(111)-oriented polar orthorhombic Hf$_{0.5}$Zr$_{0.5}$O$_2$ (space group Pca2_1) between short-circuited (0001)-oriented ruthenium electrodes (6 cation planes thick, ordered alloy, hcp Ru strained to fit the film, abrupt single-domain model, polarization counted from cubic fluorite, with Sr in place of all the outermost cations and 1 O removed for each outermost cation at its top interface, polarized toward the top interface) was studied in r²SCAN+rVV10 (remark: not checked against measurements), where its fraction of the bulk out-of-plane polarization retained at the center of the film equals 102 %. Within r²SCAN+rVV10, a shorted capacitor of tetragonal (P4mm) BaTiO3 (001) between Pt(001) electrodes (17 cation planes thick, ending in BaO, at -3% biaxial strain, fcc Pt strained to fit the film, abrupt single-domain model) (remark: not checked against measurements) is found to have a fraction of the bulk out-of-plane polarization retained at the center of the film of 104 %. (111)-oriented polar orthorhombic ZrO$_2$ (space group Pca2_1) between short-circuited (0001)-oriented ruthenium electrodes (6 cation planes thick, hcp Ru strained to fit the film, abrupt single-domain model, polarization counted from cubic fluorite, with 1/2 N added for each outermost cation at its top interface, polarized away from the top interface) was studied in r²SCAN+rVV10 (remark: not checked against measurements), where its fraction of the bulk out-of-plane polarization retained at the center of the film equals 99 %. Within r²SCAN+rVV10, the Pt(111)/wz-AlN(0001)/Pt(111) heterostructure under short-circuit conditions (8 cation planes thick, fcc Pt strained to fit the film, single domain, with 1/3 F added for each outermost cation at its top interface, polarized away from the top interface) (remark: not checked against measurements; an interface reacted) is found to have a fraction of the bulk out-of-plane polarization retained at the center of the film of 101 %. the IrO$_2$/o-Hf$_{0.5}$Zr$_{0.5}$O$_2$/IrO$_2$ stack in short circuit ((001)-oriented Pca2_1 film, O-terminated (100) electrodes) (8 cation planes thick, ordered alloy, rutile IrO2 strained to fit the film, abrupt single-domain model, polarization counted from cubic fluorite, with 1/2 O removed for each outermost cation at its top interface, polarized toward the top interface) was studied in r²SCAN+rVV10 (remark: not checked against measurements; an electrode reconstructed; the film became distorted at an interface), where its fraction of the bulk out-of-plane polarization retained at the center of the film equals 58 %. Within r²SCAN+rVV10, wurtzite AlN(0001) sandwiched between short-circuited Ru(0001) electrodes (8 cation planes thick, hcp Ru strained to fit the film, abrupt single-domain model, with 1/3 N added for each outermost cation at its top interface, polarized away from the top interface) (remark: not checked against measurements) is found to have a fraction of the bulk out-of-plane polarization retained at the center of the film of 101 %. (001)-oriented polar orthorhombic Hf$_{0.5}$Zr$_{0.5}$O$_2$ (space group Pca2_1) between short-circuited (111)-oriented nickel electrodes (8 cation layers, ordered cation arrangement, fcc nickel pseudomorphic to the film, single ferroelectric domain, abrupt junctions, P relative to centrosymmetric cubic fluorite) was studied in r²SCAN+rVV10 (remark: not checked against measurements), where its fraction of the bulk out-of-plane polarization retained at the center of the film equals 111 %. the Ir(111)/Pca2_1-Hf$_{0.5}$Zr$_{0.5}$O$_2$(111)/Ir(111) junction in short circuit (6 cation planes thick, ordered alloy, fcc Ir strained to fit the film, abrupt single-domain model, polarization counted from cubic fluorite, with 1/2 N added for each outermost cation at its top interface, polarized away from the top interface) was studied in r²SCAN+rVV10 (remark: not checked against measurements), where its fraction of the bulk out-of-plane polarization retained at the center of the film equals 81 %. Within r²SCAN+rVV10, a shorted metal/ferroelectric/metal capacitor with a tetragonal BaTiO$_3$ (001) film (space group P4mm) between a SrO-ended SrRuO$_3$(001) bottom contact and a Pd(001) top contact (thickness 17 cation planes, TiO$_2$ ending, SrRuO$_3$ (cubic perovskite) and Pd (fcc) strained to fit the film, abrupt monodomain, downward polarization) (remark: not checked against measurements; a band edge is near the Fermi level in r2SCAN+rVV10, so carriers may spill into the film) is found to have a fraction of the bulk out-of-plane polarization retained at the center of the film of 91 %.